Calculated properties

compound, space group, system, functional, result
Cd1 La1 Mg2 P3, "P63/mmc, No. 194", -, optB86b-vdW, electron effective mass 0.53 electron masses
L12 Fe3Pt, Pm-3m, +1.2% biaxial strain in the (110) plane, r²SCAN+rVV10, calculated band gap 0.0 eV
ordered Ta0.5Nb0.5Co3, "P4/mmm, No. 123", -, MACE-MPA-0 (machine-learned potential), lowest optical phonon at the zone centre (negative if imaginary) 121.1 cm⁻¹
Li2Mg2AsP, P-4m2, 1 + 1 superlattice, r2SCAN, density 2.504 g/cm³; mean distance to the nearest neighbour 2.615 Å; lattice constant a 4.291 Å; lattice constant c 6.066 Å; mean distance from As to its 8 nearest neighbours 2.642 Å; mean distance from P to its 8 nearest neighbours 2.613 Å